First-principles data

| formula | space group | case | functional | result | experimental value |
|---|---|---|---|---|---|
| LaCu4Be2 | I4/mmm | - | r²SCAN | density 7.02 g/cc; energy relative to competing phases 146 meV/atom; E_coh 3.89 eV atom⁻¹; Fermi-level density of states 0.38 per eV per atom | - |
| ZnNi₃BaSi₄ | Cmcm | NM calculation | r2SCAN+rVV10 | density 5.90 g/cc; E_coh 4.65 eV atom⁻¹; Fermi-level density of states 0.256 per eV per atom | - |
| Mn₃Na₂S₄ | Ibam | - | r2SCAN+rVV10 | density 3.00 g/cc; E_coh 3.92 eV atom⁻¹ | - |
| paramontroseite VO₂ | - | - | r2SCAN+U | density 4.27 g/cc; energy relative to competing phases 52 meV/atom | density 4 g/cm³ (paramontroseite, orthorhombic) |
| Ca5Au3 | I4/mcm | - | PBE | density 5.80 g/cc; energy relative to competing phases -3 meV/atom; E_coh 3.03 eV atom⁻¹; Fermi-level density of states 0.59 per eV per atom | - |
| CrB-type WB | - | - | PBE | density 15.40 g/cc; energy relative to competing phases 14 meV/atom; E_coh 7.68 eV atom⁻¹; Fermi-level density of states 0.42 per eV per atom | density 16 g/cm³ (β); WB (tetragonal, I41/amd): cohesive energy 7.73 eV per atom (atomization energy from thermochemical data at 298 K) |
| Cs2RbMnCl5 | I4/mcm | - | PBE | density 2.97 g/cc; energy relative to competing phases 20 meV/atom; E_coh 3.22 eV atom⁻¹ | - |
| Zr₂InScS₆ | P6₃/mcm | - | r2SCAN+rVV10 | density 3.36 g/cc; E_coh 5.39 eV atom⁻¹ | - |
| FeMn₄Sb₄As | C2/c | - | r²SCAN | density 6.86 g/cc; energy relative to competing phases 54 meV/atom; E_coh 3.24 eV atom⁻¹; Fermi-level density of states 0.37 per eV per atom | - |
| AlHgTi₆N₂ | Fm-3m | - | r²SCAN | density 6.37 g/cc; energy relative to competing phases 33 meV/atom; E_coh 5.17 eV atom⁻¹; Fermi-level density of states 0.67 per eV per atom | - |
| Cs3NiCl5 | P63/mcm | - | r2SCAN+U | density 3.71 g/cc; energy relative to competing phases 117 meV/atom | - |
| MoBr₃ | P-62m | - | r2SCAN+rVV10 | density 4.91 g/cc; E_coh 3.35 eV atom⁻¹ | MoBr3 (phase not stated): density 4.89 g/cm³ |
| Sn₄AuFr₃ | Pmmn | - | r²SCAN | density 6.09 g/cc; energy relative to competing phases -43 meV/atom | - |
| Ti₅Fe₃O₁₂ | P1 | - | r2SCAN+U | density 4.67 g/cc; energy relative to competing phases 54 meV/atom | - |
| Zn₃H₂Cl₄ | P4₂/m | - | r²SCAN | density 2.66 g/cc; energy relative to competing phases 79 meV/atom; E_coh 2.43 eV atom⁻¹ | - |
| LiNa₄I₅ | Immm | - | r2SCAN+rVV10 | density 3.86 g/cc; energy relative to competing phases 7 meV/atom; E_coh 2.79 eV atom⁻¹ | - |
| Al₃Th | Pm-3m | - | r²SCAN | density 6.02 g/cc; E_coh 4.48 eV atom⁻¹; Fermi-level density of states 0.482 per eV per atom | Al3Th (hexagonal, P63/mmc): density 6.14 g/cm³ (powder, experimental density; X-ray density is identical) |
| RhBiS | P2₁3 | - | r2SCAN+D4 | density 9.78 g/cc; energy relative to competing phases -75 meV/atom | density 9.88 g/cm³ (pyrite-type derivative, 298 K, X-ray density) |
| Ni₂CaKH₆ | Fm-3m | - | r²SCAN | density 3.76 g/cc; energy relative to competing phases 80 meV/atom; E_coh 2.93 eV atom⁻¹; Fermi-level density of states 0.20 per eV per atom | - |
| SrTi2Bi2O | P4/mmm | - | r²SCAN | density 7.37 g/cc; energy relative to competing phases 22 meV/atom; E_coh 4.45 eV atom⁻¹; Fermi-level density of states 0.19 per eV per atom | - |
| wurtsalt ZrZnN₂ | - | - | r²SCAN | density 6.24 g/cc; energy relative to competing phases -57 meV/atom; E_coh 5.31 eV atom⁻¹ | - |
| Rb4BiSbCl12 | R-3 | - | r2SCAN+rVV10 | density 3.42 g/cc; energy relative to competing phases 11 meV/atom; E_coh 3.03 eV atom⁻¹ | - |
| Pd₃La₄As₄ | Imm2 | - | PBE | density 7.34 g/cc; energy relative to competing phases 36 meV/atom; E_coh 4.91 eV atom⁻¹; Fermi-level density of states 0.06 per eV per atom | - |
| ZrK₂F₆ | P-3m1 | - | PBE | density 3.06 g/cc; energy relative to competing phases 11 meV/atom; E_coh 5.05 eV atom⁻¹ | ZrK2F6 (phase not stated): density 3.48 g/cm³ (monoclinic crystal) |
| Pm2O3 | C2/m | - | PBEsol | density 7.46 g/cc | density 7.48 g/cm³ (B-form (monoclinic)) |
| MnTl₂TeO₆ | P-31c | - | r2SCAN+rVV10 | density 7.05 g/cc; energy relative to competing phases -49 meV/atom; E_coh 4.17 eV atom⁻¹ | - |
| Tl3Fe5O9 | P-1 | - | r²SCAN | density 7.62 g/cc; E_coh 4.63 eV atom⁻¹ | - |
| K2NaNiF6 | Fm-3m | - | r2SCAN+U | density 3.28 g/cc | - |
| CoZnGe₂O₆ | C2/c | - | r2SCAN+U | density 5.43 g/cc; energy relative to competing phases 38 meV/atom | - |
| HgNO₃ | P-1 | - | r2SCAN+rVV10 | density 5.71 g/cc; E_coh 3.15 eV atom⁻¹ | - |
| MnCu2Zn | Fm-3m | - | r²SCAN | density 8.05 g/cc; E_coh 3.20 eV atom⁻¹; Fermi-level density of states 0.40 per eV per atom | - |
| TiPdF₆ | R-3 | - | PBE | density 3.67 g/cc; energy relative to competing phases -9 meV/atom; E_coh 4.53 eV atom⁻¹ | - |